DFT (PBEsol) run on Na3SrNiGe in P4/nmm, wavelength: 633, thickness: 10 finished: smallest principal plasma frequency ħω_p = 2.72 eV, intermediate-to-maximum principal plasma frequency ratio = 1, reflectance at 633 nm = 70 %, localised surface plasmon Q factor (−ε_1/ε_2) for 633 nm light = 1.50, lightness in CIE L*a*b* colour space = 84, a* (CIE 1976 L*a*b*) = 2
r2SCAN meta-GGA run on K₂Zr(BO₃)₂ in R3̄m finished: static dielectric constant κ = 9
PBEsol, from the optical spectrum run on Pd₄Al₅Si₃ in P4̄3m, wavelength: 585, thickness: 10 finished: free-carrier plasma energy = 6.16 eV
r2SCAN meta-GGA run on Ca₃Cu₂O₄Cl₂ in I4/mmm finished: maximum atomic magnetic moment μ_max = 0.49 μB, magnetisation μ_0M = 0.00 T, energy change from FM to the most stable non-FM ordering = -63 meV per magnetic atom
phonons at Γ and the response to a field (r2SCAN) run on BeO in Pbam, temperature: 300, bands: hse06, carriers: holes, doping: 19 finished: static permittivity entered in the AMSET transport calculation = 6.9, effective polar-optical-phonon (POP) energy = 136 meV
r2SCAN meta-GGA run on ScBe₄B in P6/mmm finished: width of the spectral range with hyperbolic behavior = 0.00 eV, chroma √(a*² + b*²) = 4, lightness in CIE L*a*b* colour space = 80, a* (CIE 1976 L*a*b*) = -2, CIELAB b* = 3, smallest principal plasma frequency ħω_p = 2.96 eV
HSE06 hybrid DFT run on In₄Se₃S in R3m finished: computed E_g = 1.3 eV
r2SCAN+rVV10 run on YP₁₂I₃ in P1̄ finished: formation energy = -0.4 eV atom⁻¹